formula; symmetry; case; theory; remark; result
Ni7AgB4; No. 71; close pair; SCAN+rVV10; doubtful: it includes the strain energy of another functional's geometry; interaction energy of the pair (negative for attraction) -0.106 eV
Hf2Zr2NbN5; No. 107; (110) face, 9.0 Å film; HSE; -; computed band gap 0.00 eV